1. MnGa₂SbO₈ [Cmmm]: r²SCAN+U (remark: metallic, and in good metals electrons carry most of the heat) Pugh ratio (K/G) 2.05, longitudinal wave velocity 7.59 km s⁻¹, speed of sound (transverse waves) 4.13 km s⁻¹, mean sound velocity v_m 4.61 km s⁻¹, θ_D 631 K, κ_ph,min 1.9 W/(m·K)
2. MnZn₃ [P6₃/mmc]: r2SCAN (remark: metallic, and in good metals electrons carry most of the heat) Pugh ratio (K/G) 2.04, longitudinal wave velocity 4.56 km s⁻¹, speed of sound (transverse waves) 2.48 km s⁻¹, mean sound velocity v_m 2.77 km s⁻¹, θ_D 343 K, κ_ph,min 0.91 W/(m·K)
3. FeRh₂Zn [P4/mmm]: r2SCAN (remark: metallic, and in good metals electrons carry most of the heat) Pugh ratio (K/G) 2.17, longitudinal wave velocity 5.74 km s⁻¹, speed of sound (transverse waves) 3.07 km s⁻¹, mean sound velocity v_m 3.43 km s⁻¹, θ_D 431 K, κ_ph,min 1.2 W/(m·K)
4. C₁₀H₁₀Cl₄MnN₂ [C2/c]: r²SCAN+rVV10 Pugh ratio (K/G) 3.17, longitudinal wave velocity 4.50 km s⁻¹, speed of sound (transverse waves) 2.12 km s⁻¹, mean sound velocity v_m 2.39 km s⁻¹, θ_D 318 K, κ_ph,min 0.98 W/(m·K)